Ti-Nb-Ru compound TiNbRu2 (Pm-3m), (1 1 1) slab; r²SCAN; γ_surf: 2.63 J m-2